mawbyite (PbFe2(AsO4)2(OH)2), (20-1)-oriented surface, O termination above O, As, H and O | r²SCAN+U | Δz of surface O (positive away from the slab center): -1.96 Å
Mg2Si in Fm-3m, interstitial Li, in the growth that favours it most | r²SCAN with HSE06 band edges | formation energy E_f of the defect with charge +1 for a Fermi level at the top of the valence band: -0.29 eV | formation energy E_f of the defect with charge 0 for a Fermi level at the top of the valence band: 0.26 eV
BiSc3S6 in P21/m, (001)-oriented surface, Sc termination above S, from the bulk band edges | r2SCAN | valence band maximum below the vacuum level: 5.56 eV
C6H12Ga4O18P6 in P-1, (011)-oriented surface, half a layer of O termination above O, P, H, GaHO, half a layer of O and C, from the bulk band edges | HSE06 | valence band maximum below the vacuum level: 11.38 eV